DFT results

LuNi₃ (Pm-3m, cubic)
functional: DFT (r2SCAN)
maximum local moment m_max: 0.27 μB
net magnetization: 0.13 T
magnitude of the spin polarization at the Fermi level: 81 %
energy gain of the FM state over the most stable alternative spin configuration: 18 meV per magnetic atom

VSbO5 (P21/c), (100) surface
functional: r²SCAN+rVV10
ionization potential (semilocal DFT): 9.32 eV
χ (semilocal DFT): 7.66 eV

Ag3Mg4In2AlS10 (C2)
functional: DFT (r2SCAN)
theoretical E_gap: 1.8 eV

epsilon-Cu₃Sn (100) surface (Pmmn, orthorhombic)
functional: r²SCAN+rVV10
E_vac − EF: 4.7 eV

V3O (P4/nmm)
functional: DFT (r2SCAN)
crystal density: 6.07 g/cm³
decomposition energy (negative if stable): 27 meV per atom
energy of cohesion: 5.35 eV atom⁻¹
D(EF): 0.55 per eV per atom

BaAl₂Te₄ (311) surface (Fddd, orthorhombic)
functional: r²SCAN+rVV10
surface energy γ: 0.5 J m⁻²

Ni₃SnAs (Pnma, orthorhombic)
functional: DFT (r2SCAN)
elastic shear modulus: 47 GPa
modulus of elasticity: 128 GPa

ThHf₂S₆ (P-31m, trigonal)
functional: r²SCAN+D4
elastic shear modulus: 18 GPa
modulus of elasticity: 46 GPa

Cs₂BeSiTe₄ (C2, monoclinic)
functional: DFT (r2SCAN)
theoretical smallest valence-to-conduction band separation at the same k-point: 2.01 eV

BaSrTiO₄ (P4/nmm, tetragonal)
functional: DFT (r2SCAN)
net spin moment: 0.0 Bohr magnetons per atom

zinc orthotitanate (I-42d, tetragonal)
functional: hybrid DFT (HSE06)
net spin moment: 0.0 Bohr magnetons per atom

NaSrInO₃ (C2/m, monoclinic)
functional: DFT (r2SCAN)
net spin moment: 0.0 Bohr magnetons per atom